Crystal; System; Theory; Remark; Parent bulk phase energy with the monoclinic (P21/c) bulk set to zero [meV per cation]
unsupported 5-cation-layer Hf0.5Zr0.5O2 (112) slab cleaved from the tetragonal P42/nmc phase; clean slab, Hf and Zr on alternating planes, indexed to a 3.6 × 3.6 × 5.2 Å bulk cell; HSE06 on r2SCAN+rVV10 geometries; not checked against measurements; 124.8
a free-standing (010) film of 6 cation layers cut from non-polar orthorhombic (Pbcn) ZrO2; indexed on a 5.0 × 5.6 × 5.2 Å cell, bare; LDA on r2SCAN+rVV10 geometries; not checked against measurements; 198.1
a free-standing (010) film of 8 cation layers cut from polar orthorhombic (Pmn21) HfO2; indexed on a 3.4 × 5.1 × 3.8 Å cell, bare; r2SCAN on r2SCAN+rVV10 geometries; not checked against measurements; 125.0